monoclinic Ge2BiSb3Te8 (space group Pm), under biaxial strain of -0.8% in the (001) plane | rev-vdW-DF2 | lattice constant a: 7.390 Å | lattice constant b: 4.268 Å | lattice constant c: 14.09 Å | density: 6.603 g/cm³ | mean distance to the nearest neighbour: 2.985 Å | shortest distance from Te to its first shell of neighbours: 2.840 Å
tetragonal ZnPbRb2Br6 (space group P4/mmm), P = 1.5 GPa | PBE | lattice constant a: 5.675 Å | lattice constant c: 10.78 Å | density: 4.412 g/cm³ | mean distance to the nearest neighbour: 2.887 Å | mean distance from the Rb site to its 12 nearest neighbours: 3.952 Å
tetragonal Ga4Pt4YLa (space group P4mm), P = 4 GPa | PBEsol | lattice constant a: 4.113 Å | lattice constant c: 10.62 Å | density: 11.89 g/cm³ | mean distance to the nearest neighbour: 2.599 Å | shortest distance from Pt to its first shell of neighbours: 2.391 Å | longest distance from Pt to its first shell of neighbours: 2.533 Å
Nb3WO8 (space group P2/m), at 10 GPa | PBE | lattice constant a: 4.923 Å | lattice constant b: 2.807 Å | lattice constant c: 9.875 Å | density: 7.187 g/cm³ | mean distance to the nearest neighbour: 1.982 Å | shortest distance from O to its first shell of neighbours: 1.954 Å
wurtzite indium mononitride, under biaxial strain of +3% in the (0001) plane | PBEsol | lattice constant a: 3.637 Å | lattice constant c: 5.561 Å | density: 6.716 g/cm³ | mean distance to the nearest neighbour: 2.175 Å | shortest distance from In to its first shell of neighbours: 2.175 Å | longest distance from In to its first shell of neighbours: 2.185 Å [measured: unstrained InN (hexagonal, P63mc): density = 6.89 g/cm³; unstrained InN (wurtzite, P63mc): a = 3.545, c = 5.703 Å (298 K)]
Ta4WN4Cl4 (space group P3m1), at 4 GPa | rev-vdW-DF2 | lattice constant a: 3.096 Å | lattice constant c: 25.03 Å | density: 8.838 g/cm³ | mean distance to the nearest neighbour: 2.203 Å | shortest distance from Ta to its first shell of neighbours: 1.962 Å | longest distance from Ta to its first shell of neighbours: 2.029 Å
rhombohedral ordered Sn0.5Si0.5O2 (space group R-3m), P = 2 GPa | r²SCAN | lattice constant a: 5.710 Å | lattice constant c: 27.93 Å | density: 2.663 g/cm³ | mean distance to the nearest neighbour: 1.673 Å | shortest distance from O to its first shell of neighbours: 1.598 Å | longest distance from O to its first shell of neighbours: 1.898 Å
orthorhombic SnSi2O6 (space group C222), P = 3 GPa | PBEsol | lattice constant a: 5.189 Å | lattice constant b: 9.312 Å | lattice constant c: 5.834 Å | density: 3.191 g/cm³ | mean distance to the nearest neighbour: 1.645 Å | mean distance from the Sn site to its 4 nearest neighbours: 1.921 Å